| compound | case | functional | remark | average phonon-defect relaxation rate 1/τ at 1.5 THz, mass mismatch only [ns⁻¹] | average phonon-defect relaxation rate 1/τ at 2 THz, mass mismatch only [ns⁻¹] | average phonon-defect relaxation rate 1/τ at 3 THz, mass mismatch only [ns⁻¹] | average phonon-defect relaxation rate 1/τ at 4 THz, mass mismatch only [ns⁻¹] | average phonon-defect relaxation rate 1/τ at 6 THz, mass mismatch only [ns⁻¹] | average phonon-defect relaxation rate 1/τ at 8 THz, mass mismatch only [ns⁻¹] |
|---|---|---|---|---|---|---|---|---|---|
| m-zirconia | hydrogen-on-oxygen substitution, threefold O site, charge -1, no free-carrier scattering, 1e20 defects/cm³ | PBEsol (partly with r2SCAN force constants) + T-matrix and Boltzmann transport | the same calculation in r2SCAN missed its lab check on dopants that give free carriers; the change in the bonds probably reaches beyond the atoms calculated; the host's anharmonic force constants fit less well than usual; rough, as an atom is too loosely held to be harmonic; sensitive to a small gap between the defect's levels | 0.016 | 0.051 | 0.30 | 3.6 | 11 | 25 |